Computed values

compound & space group & method & remark & electron effective mass [m_e] \\
\hline
InGa$_3$Al$_4$P$_8$ & R3m & DFT-PBEsol & - & 0.36 \\
Mg4As2O & I4/mmm & WC & - & 0.27 \\
SnGeSi$_2$O$_8$ & C2/m & DFT-PBEsol & - & 0.30 \\
NaMgAsO$_4$ & I$\bar{4}$ & DFT-PBEsol & - & 0.48 \\
Ga4BSb5 & Imm2 & DFT-r2SCAN & doubtful: the gap is so narrow that the bands may be inverted & 0.04 \\
NaIrSe$_2$ & R3m & DFT-PBEsol & - & 0.26 \\
MgLaLuSiO$_6$ & R3 & DFT-r2SCAN & doubtful: two programs disagree under PBEsol & 2.88 \\
Cd$_2$YPO$_6$ & R$\bar{3}$ & vdW-DF3-opt2 & - & 0.34 \\